crystal  case  method  remark  O K-edge XANES peak height (absolute cross section, peak 1 of 3) [Mb]  O K-edge absorption cross section at the 2nd of 3 peaks [Mb]  peak absorption cross section σ_peak at the oxygen K edge (3rd peak out of 3) [Mb]
low-density amorphous InGaZnO4 (5.24 g/cm³)  O atom (neighbours Ga at 1.82 Å (which has 4 O), Zn at 1.98 Å (5 O), In at 2.08 Å (5 O)), quenched structure 7, no defects, broadening of 1 eV, energy axis shifted so the ZnO peak matches experiment  r2SCAN with a full core hole  not checked against measurements; a learned potential made the glass  0.84  0.86  0.52